formula, system, method, remark, result
amorphous In-Zn oxide (In:Zn = 1:3), "13 O atoms (those within 4 Å of the defect) at an O vacancy (charge 0; the missing O was bonded to 2 In and 2 Zn; nearest metals Zn at 1.6 Å, Zn at 1.8 Å, In at 1.9 Å, In at 2.8 Å and Zn at 2.9 Å)", r2SCAN, not checked against measurements; a learned potential made the glass, "mean O 1s binding energy shift in the initial-state approximation, relative to the same atoms without the defect 0.00 eV"
reaction 49/6 NiAl(s) + Ni(tmeda)Cl2(g) → 11/6 Ni5Al3(s) + 2 AlN(s) + 2 C(s) + 1/3 [AlCl3]2(g) + 4 CH4(g), tmeda: tetramethylethylenediamine, r2SCAN+rVV10//rev-vdW-DF2, "this method missed its lab check, putting depositions too far uphill", ΔE_rxn (electronic) -7.19 eV; Gibbs free energy of reaction at 200 °C and 1 bar partial pressure of each gas -9.68 eV; Gibbs free energy of reaction at 300 °C and 1 bar partial pressure of each gas -10.11 eV; Gibbs free energy of reaction at 400 °C and 1 bar partial pressure of each gas -10.53 eV
"CpH adsorbed on Ir(111), with a quarter layer of O in fcc hollows (2×2)", "intact molecule, surface coverage 0.98 nm^-2", rev-vdW-DF2, a bond of the surface opens, shortest bond from adsorbate C to surface Ir 2.14 angstrom
an isolated pair of neutral Ru and Tl atoms, "lowest electronic state found, relative to the separate atoms", scalar-relativistic CCSD(T), not checked against measurements, potential energy of interaction with the atoms 0.7 Å apart 1286.6 eV; potential energy of interaction with the atoms 0.8 Å apart 758.0 eV; potential energy of interaction with the atoms 0.9 Å apart 459.9 eV; potential energy of interaction with the atoms 1 Å apart 289.1 eV
amorphous oxide with a metal composition of In:Ga:Zn = 5:1:6, "In atom (bonded to 5 O at 2.09 to 2.54 Å), defect-free, melt-quenched sample 1", HSE06 on r2SCAN geometries, "such values missed their lab check, which had only other elements; a learned potential made the glass", QCC C_Q for In-115 295 MHz
glassy Ga₂O₃, "O atom (bonded to 3 Ga at 1.87 to 1.95 Å), defect-free, melt-quenched sample 2", HSE06 on r2SCAN geometries, such values missed their lab check; a learned potential made the glass, ¹⁷O quadrupolar coupling constant C_Q 5.77 MHz
single Ru atom adsorbed on the Rh(111) surface at a biaxial tensile strain of 3%, -, r2SCAN+rVV10, this method missed its lab check on metal adatoms; functionals disagree on its spin; the slab's magnetism may be an artefact, adsorption energy relative to the free atom (negative = bound) -4.743 eV
α-cristobalite SiO2(101) with 4.9 single silanols per nm², "etch step (*O)3SiCl + H2O(g) → (*O)3Si(OH) + HCl(g) (H2O replacing Cl), 1.63 nm² cell", RPBE//r2SCAN+rVV10, not checked against measurements, ΔE_ads prior to reaction (< 0 when bound) -0.40 eV; energy of reaction for infinitely separated reactants and products -0.14 eV; reaction energy from separated reactants to adsorbed products -0.28 eV; E_des of the gaseous product 0.14 eV